formula	space group	theory	remark	net magnetic moment μ [μB per atom]
O5ReSr2	C2/m	r2SCAN meta-GGA	the magnetic order is undecided	0.00
zircon-type CrO4Tb	-	r2SCAN+U	4f moments left out	0.17
FeO3Rb3	P63/m	r2SCAN meta-GGA	-	0.71
Ir2KSbSn	P4/nmm	r2SCAN meta-GGA	-	0.00
F4MoTl	C2/c	r2SCAN+U	-	0.00
K2TcH9	R32	r2SCAN meta-GGA	-	0.00
C2F3Na7O6	P-6	r2SCAN meta-GGA	-	0.00
CaFeOS	P63mc	GGA-PBE	-	0.00
CrSb3O6	R3c	r2SCAN+U	-	0.00
BCuS2	Pmc21	r2SCAN meta-GGA	-	0.00
LaN3Zn3	P63/mmc	HSE06 hybrid DFT	-	0.00
CrHO4V	Pm	r2SCAN+U+rVV10	-	0.57